First-principles data

compound	case	functional	shortest nonbonded distance from adsorbate H to surface H [Å]	largest change in Ta-N bond length on adsorption [Å]
Ta(NMe2)5 adsorbed on Si(110), with one H on each top Si atom	undissociated, 0.80 molecules/nm²	r²SCAN+rVV10	2.31	0.016